DFT results

Q: What does HSEsol give for NbRhCo4 (space group F-43m)?
A: The calculated bandgap energy is 0.00 eV.

Q: What does r²SCAN+rVV10 give for PdPtNiSi$_{3}$ (space group R3m, #160)?
A: The calculated bandgap energy is 0.00 eV.

Task: estimate the HSEsol result for Ti4Bi2Sb5As (space group Amm2) (+2.4% biaxial strain in the (010) plane, other dimensions held).
Answer: calculated bandgap energy 0.00 eV

Q: What does r²SCAN give for SrAg$_{2}$GaIn (space group Imm2, #44)?
A: The calculated bandgap energy is 0.00 eV.